Crystal	System	Theory	Shortest bond from adsorbate Zn to surface N [Å]	Largest Δr(Zn–C) upon adsorption [Å]
ZnMe2 adsorbed on bare TiN(100)	associative (non-dissociative) adsorption at 0.86 nm⁻²	r²SCAN+rVV10	2.07	0.069